First-principles data

Q: What does RPA, on RPBE's structures give for a (0 0 1)-oriented GaPt$_4$Fe$_3$ surface in Pmmm (sites: 1)?
A: The N adsorption energy (RPA) is 0.51 eV, the O adsorption energy (RPA) is 0.67 eV and the nitrogen adsorption energy minus oxygen adsorption energy within the random-phase approximation (RPA) is -0.16 eV.

Task: estimate the RPA, on RPBE's structures result for the (130) surface of V3GeC in Cmcm (sites: 1).
Answer: N adsorption energy (RPA) -1.04 eV

Task: estimate the RPA, on RPBE's structures result for a (0 0 1)-oriented Ni$_2$Mn surface in I4$_1$/amd (sites: 1).
Answer: N adsorption energy (RPA) -0.64 eV

Q: What does RPA, on RPBE's structures give for a (0001)-oriented CuSr surface in P6$_3$/mmc (sites: 1)?
A: The N adsorption energy (RPA) is -0.02 eV.